Computed values

Sn4O (space group Pm-3m) / DFT-HSE06 / Poisson's ratio from the Hill-averaged bulk and shear moduli 0.390 / polycrystalline P-wave velocity 3.452 km/s / transverse sound velocity vt of the polycrystalline aggregate 1.467 km/s / θD from elastic constants 173.3 K
In3GaSe3S (space group Cm), at 6 GPa / HSE06+D3(BJ) / theoretical Eg^dir 1.463 eV
Au2HgSiS2Se2 (space group C2) / DFT-HSE06 / theoretical Eg^dir 2.869 eV
Pt10InSn (space group C2/m) / DFT-PBEsol / incompressibility 246 GPa
Hg2Zn3S3Se2 (space group R3m) / DFT-r2SCAN (remark: without LO-TO splitting) / ω_max(Γ) 322 cm-1
ordered Mg0.5Hg0.5S (space group R-3m) / GW (G0W0@r2SCAN) / theoretical energy band gap 3.16 eV
Ba2ZrSnO6 (space group Fm-3m) / HISS+SOC / mean atomic volume 14.2 Å^3/atom
Cs2SrCdBi2 (space group P-4m2) / DFT-PBEsol / Voigt–Reuss–Hill shear modulus 8.49 GPa / Young's modulus (Voigt–Reuss–Hill average) 21.83 GPa / elastic modulus C11 32.97 GPa / elastic modulus C12 10.81 GPa / elastic modulus C13 10.52 GPa
HfTh2O3I6 (space group Cm) / HSE06+D3(BJ) / theoretical energy band gap 2.01 eV
TaPtCu4 (space group F-43m) / DFT (LDA) / theoretical energy band gap 0.00 eV
LaPtBiO6 (space group P312) / r2SCAN+rVV10 / mean atomic volume 14.5 Å^3/atom
InAl3P3As (space group Pmm2), (001) biaxial strain, ε = +0.75% / TM / strain energy Es 0.816 meV atom⁻¹ / mean in-plane stress (negative in compression) 0.818 GPa
WMnNiAl (space group F-43m) / r2SCAN+SOC / D(E) averaged from about 0.2 eV below to about 0.2 eV above EF 1.055 states/eV per atom / average Fermi velocity 2.617 10⁵ m/s
BaNi2Ga2 (space group C2/m) / rSCAN / D(E) averaged from about 0.2 eV below to about 0.2 eV above EF 0.612 states/eV per atom
NaScGeO4 (space group I-4) / r2SCAN+rVV10 / theoretical Eg^dir 4.607 eV
Ta3Nb2W (space group Cmmm) / DFT-PBEsol (remark: without LO-TO splitting) / ω_max(Γ) 210 cm-1
CaRh2InSi (space group I4mm), at 5 gigapascals / PET-MAD-S 1.6 (machine-learned potential) / lowest Γ-point phonon frequency excluding acoustic modes (imaginary reported as negative) 127.0 cm-1
TaZnGaAl (space group I-4m2) / DFT-r2SCAN / D(E) averaged from about 0.2 eV below to about 0.2 eV above EF 0.309 states/eV per atom / average Fermi velocity 6.074 10⁵ m/s / orientationally averaged unscreened plasma frequency 4.672 eV / Drude plasma frequency for light polarized in the basal plane 4.620 eV / intraband plasma energy for polarisation parallel to the c axis 4.775 eV / ρ × λ (directional average) 15.30 10⁻¹⁶ Ω m²
Pb3S2BrCl (space group Cm) / DFT-PBEsol / average electron effective mass 0.30 m₀
ZnCd2Se3 (space group P3m1), uniaxially strained by -1% along [0001] / Stillinger-Weber (force field) / mean atomic volume 25.7 Å^3/atom
SrBaMgPAs (space group Cmc2_1) / DFT-PBEsol (remark: doubtful) / relative permittivity εr (electronic contribution, averaged over directions) 9.107 / zero-frequency electronic refractive index (directional average) 3.018
GaAl4AsSb4 (space group R3m) / r2SCANh / mean atomic volume 27.9 Å^3/atom
B3 beryllium monosulfide / r2SCAN0 / mean atomic volume 14.3 Å^3/atom
ordered InI0.5Br0.5 (space group C2/m) / DFT-PBEsol / E_f -0.57 eV/atom
K2CaGe2S4 (space group C2/m) / RS-DDH+SOC / theoretical energy band gap 1.59 eV
Li2AgF3 (space group Immm) / r2SCAN+SOC / E_f -2.40 eV/atom
PdCuBiO (space group P4/nmm) / DFT-PBEsol (remark: without LO-TO splitting) / ω_max(Γ) 531 cm-1
silicon(IV) oxide (space group Cc), (010) biaxial strain, ε = -0.8% / DFT-HSE06 / theoretical energy band gap 7.57 eV; vs experiment: unstrained SiO2 (phase not stated): band gap = 9.0 eV (indirect)
Rb2InBiCl6 (space group R3) / DFT-r2SCAN / average electron effective mass 0.91 m₀
bct Si (space group I4/mmm), at 4 GPa / DFT-r2SCAN (remark: without LO-TO splitting) / ω_max(Γ) 569 cm-1; vs experiment: Si (diamond, Fd-3m) at ambient pressure: highest zone-centre phonon = 519.5 cm⁻¹ (Raman)
Ga3Al5As4P4 (space group R3m) / PET-OMAD-S (machine-learned potential) / E_f -0.44 eV/atom
Sb4Se4Br3Cl (space group P3m1) / PET-OMat-S+D3(BJ) (machine-learned potential) / E_f -0.57 eV/atom